DFT results

- underdense amorphous InGaZnO₄ of density 5.24 g/cm³, In atom (bonded to 5 O; 3.79 Å from the defect) at an O vacancy (charge 0; the missing O was bonded to 2 Ga and 1 Zn; nearest metals Zn at 1.5 Å, Ga at 1.5 Å, Ga at 2.6 Å, In at 3.3 Å and In at 3.8 Å): HSE06 on r2SCAN geometries (remark: such values missed their lab check, which had only other elements; a learned potential made the glass; includes a lasting rearrangement of the glass) quadrupole coupling C_Q of ¹¹⁵In 257 MHz
- non-crystalline In–Ga–Zn oxide with [In]:[Ga]:[Zn] = 3:1:1, In atom (bonded to 6 O; 4.00 Å from the defect) at an O vacancy (charge 0; the missing O was bonded to 3 In and 1 Ga; nearest metals In at 2.1 Å, In at 2.1 Å, Ga at 2.2 Å, In at 2.4 Å and In at 2.6 Å): HSE06 on r2SCAN geometries (remark: such values missed their lab check, which had only other elements; a learned potential made the glass; it may ionize in a larger cell) quadrupole coupling C_Q of ¹¹⁵In 268 MHz